We ran r2SCAN meta-GGA on an In atom (with a share of the trapped electrons; neighbours O at 2.09, 2.11, 2.40 and 2.40 Å; nearest metal In at 2.80 Å; 2.63 Å from the defect) at interstitial H (charge -1; as a hydroxyl; nearest metals In at 2.5 Å, In at 2.5 Å, In at 2.6 Å, In at 2.8 Å and Ga at 3.0 Å) in amorphous In-Ga oxide (In:Ga = 1:1) (remark: not checked against measurements; a learned potential made the glass; metals trap two of the electrons, and in HSE06 such forms are almost never as stable as charge +1; includes a lasting rearrangement of the glass; without the cell's charged background, about 0.2 eV higher per unit of positive charge; with the core hole its sign may differ) and found that its In 1s XPS binding energy shift (initial-state approximation) referenced to the mean of all In sites in the defect-free film is 0.45 eV and its In 1s binding energy shift in the initial-state approximation, relative to the same atom without the defect is 0.55 eV. We ran r2SCAN meta-GGA on ZrO₂ in the monoclinic P21/c phase, Sc substituting on 6.25% of cation sites and H on 3.12% of anion sites (stress-free, one quasi-random Zr30Sc2O62H2 cell) (remark: not checked against measurements) and found that its shortest edge length of the pseudo-cubic unit cell is 5.156 angstrom, its intermediate pseudocubic lattice constant is 5.207 angstrom and its largest pseudocubic lattice parameter is 5.330 angstrom. When a pair made of tin substituting for gallium and a zinc-on-gallium antisite defect in InGaZnO₄ (IGZO) [P2/m] (Ga and Zn ordered in rows, charge +1, spin 1/2, about C1 symmetry, nucleus: Ga with 5 O at 1.85 to 2.15 Å, 1.94 Å from the atom with the most spin) is calculated with HSE06 hybrid DFT (remark: the isotropic part lacks core polarization), the isotropic hyperfine parameter a(⁶⁹Ga) is -70.8 MHz and the ⁶⁹Ga anisotropic hyperfine parameter b (A∥ = a + 2b) is -0.99 MHz. When an O vacancy near the interface of HfO2/SiO2 on Si(001) (model 2) (0.5 Å into the amorphous SiO2 from interface 1, the upper (001) face of Si against SiO2, total charge 0, reaction: Si-Si + H2O → Si-OH + H-Si) is calculated with RPBE + transition-state theory with a kT/h prefactor (remark: one path at one site in one model; the bonds that change differ from those named; not checked against measurements), the order of magnitude, log10(k/s⁻¹), of the forward rate with zero-point vibrational energy correction at 125 °C is -17.0, the order of magnitude, log10(k/s⁻¹), of the forward rate with zero-point vibrational energy correction at 400 °C is -4.6, the log10 of the reverse-reaction rate per second with zero-point vibrational energy correction, 125 °C is -11.3 and the log10 of the reverse-reaction rate per second with zero-point vibrational energy correction, 400 °C is -1.2. When AlH(CH₃) adsorbed on Al/Sc-terminated Al₃Sc(111) precovered with 2.5 Me-amd per nm² (2.03 nm² cell, Me-amd: N,N'-dimethylacetamidinate) is calculated with r²SCAN+rVV10//rev-vdW-DF2 (remark: the same calculation in rev-vdW-DF2 missed its lab check on clean surfaces), the E_f relative to Al(s) and CH₄(g) is -0.17 eV. We ran r²SCAN+rVV10 on the reaction N-H* + InMe3 → N-InMe2* + CH4 (first ligand exchange) on GaN(101̄0) passivated with one NH₂ group per top-layer Ga and one H atom per top-layer N (0.99 nm² cell) and found that its TS bond length of the new H-C bond is 1.55 angstrom, its TS bond length of the new In-N bond is 2.28 angstrom, its TS bond length of the scissile N-H bond is 1.21 angstrom, its TS bond length of the scissile In-C bond is 2.65 angstrom and its lower bound on the magnitude of the TS imaginary frequency is 1047 1/cm. When thermal ALD of Mo5Si3 on Si-terminated Mo5Si3(110) from MoH2Cp2, then Si2H6 (doses: 10 Pa for 2 s then 100 Pa for 10 s, with 5 s purges) is calculated with a mean-field microkinetic model on r²SCAN+rVV10//rev-vdW-DF2 (worse than guessing on published processes) (remark: this model missed its lab check; the model has no sink for the precursor's carbon, so any that stays limits growth; no growth of Mo5Si3; that may be false, as this functional puts deposition too far uphill), the net growth per cycle of molybdenum at a deposition temperature of 100 °C is 0.00 atoms/nm² and the net growth per cycle of silicon at a deposition temperature of 100 °C is 0.00 atoms/nm². We ran DD-PBE0 on HSE06 geometries on a pair made of nitrogen substituting for oxygen and zirconium substituting for aluminum in corundum (alumina) (charge -1, spin 1/2, about C1 symmetry, nucleus: Al with 6 O at 1.81 to 1.99 Å, 3.58 Å from the atom with the most spin) (remark: the isotropic part lacks core polarization) and found that its ²⁷Al Fermi contact coupling A_iso is 13.9 MHz and its ²⁷Al anisotropic hyperfine constant b (A∥ = a + 2b) is 0.76 MHz. When zirconium substituting for indium in ordered In₀.₅Al₀.₅P [P4̄m2] is calculated with HSE06 hybrid DFT (remark: less sure for a partly filled d or f shell; a lower state may be missing; this method missed its lab check), the ε(0/+) − Ev is 1.47 eV and the Ec − ε(0/+) is 0.79 eV. We ran optB88-vdW//rev-vdW-DF2 on TaBr₅ on Al₃Ta(110) with Al termination and an H precoverage of 17.2 per nm² (1.4 nm² cell) (remark: the same calculation in rev-vdW-DF2 missed its lab check on clean surfaces; the surface itself rearranges; the layer rearranges into a higher form than its reference, and a lower one may exist; it may split as it lands; the search may have missed a lower arrangement of the layer; may include a further rebuilding of the surface) and found that its chemisorption or physisorption energy (negative if bound) is -1.51 eV and its shift in adsorption energy vs. the clean surface (positive if weaker) is 0.86 eV. We ran r2SCAN meta-GGA on a pair made of carbon substituting for silicon and interstitial fluorine in α-quartz silica (net spin 0 μB at charge +1 and 1 μB at charge 0) (remark: the same atoms are lower as another defect; it has rearranged away from the named sites) and found that its total mass-weighted distortion ΔQ (+1/0) is 11.56 amu^½ Å and its maximum atomic displacement between charge states +1 and 0 is 1.53 angstrom. When the 12 In atoms in amorphous In-Ga-Zn oxide (In:Ga:Zn = 1:3:2) (defect-free, quenched sample 8) is calculated with LAK on r²SCAN geometries (remark: such values missed their lab check, which had only other elements; a learned potential made the glass), the mean absolute C_Q(¹¹⁵In) (all sites) is 204 MHz, the average magnitude of C_Q(¹¹⁵In) for the 4 In atoms bonded to 5 O is 219 MHz and the average magnitude of C_Q(¹¹⁵In) for the 8 In atoms bonded to 6 O is 196 MHz. We ran r²SCAN ΔSCF on the O atom (of those within 4 Å) whose 1s level changes most at an O vacancy holding one H (charge -1; with two electrons trapped on metals) in amorphous 1:2:1 indium-gallium-zinc oxide (remark: not checked against measurements; a learned potential made the glass; without the cell's charged background, about 0.2 eV higher per unit of positive charge; some sites may ionize in a larger cell; some sites aren't minima in HSE06; some sites include a lasting rearrangement of the glass; most sites are probably less stable than at charge +1) and found that its O 1s BE shift vs. the defect-free film's O mean (average of 28 sites) is -0.37 eV, its O 1s core-level binding energy shift relative to the O average in the defect-free film (minimum over 28 sites) is -1.26 eV, its O 1s core-level shift (CLS) from the mean O 1s BE of the defect-free film, maximum across 28 sites is 0.49 eV, its ΔBE(O 1s) vs. the defect-free film's O mean, avg. of the 5 sites bonded to 2 Ga + 1 Zn is -0.41 eV, its ΔBE(O 1s) vs. the defect-free film's O mean, avg. of the 5 sites bonded to 1 In + 2 Ga is -0.28 eV and its average O 1s binding energy shift of the 4 O atoms coordinated by 1 In, 1 Ga and 1 Zn, with respect to the O average in the defect-free film is -0.49 eV. When a free-standing (101) film of 6 cation layers cut from anatase (I41/amd) TiO2 (2×1 cell, bare, doped with 1 Ta for Ti and 1 N for O per 39 Å² cell, dopants in the second cation layer) is calculated with PBEsol on r²SCAN+rVV10 geometries (remark: not checked against measurements), the solution energy (taking up monoclinic TaON and giving off rutile TiO2) is 0.447 eV per Ta and the Δ(E_vac,near − E_vac,far) on doping (faces near to and far from the dopants) is 0.25 eV. When a Cl atom (in Cl2HSi; bonded to Si; one of 2 alike) of reacted SiH2Cl2 (split into Cl2H2OSi (with OH from the slab, with no bond to the surface) and H (on Ge)) on Ge(100)-(2×1):H,OH with one of each on every dimer and all OH along the same edge of the row (coverage 0.78 per nm²) is calculated with PBEsol ΔSCF on r²SCAN+rVV10 geometries (remark: its lab check passed, but had no case like this; other products may be lower), the Cl 2p3/2 BE (vs. E_vac of the adsorbate-free surface, one-point calibration to experiment) is 204.86 eV. When Ti₃₆Si₂₄C₄₀ (amorphous) (melt-quenched) is calculated with r²SCAN on PBEsol geometries (remark: some light atoms bonded to each other; not fully relaxed; a learned potential made the glass), the approximate fraction of the projected DOS at the Fermi energy on Ti atoms is 83 %, the approximate fraction of the projected DOS at the Fermi energy on Si atoms is 7 % and the approximate fraction of the projected DOS at the Fermi energy on C atoms is 10 %.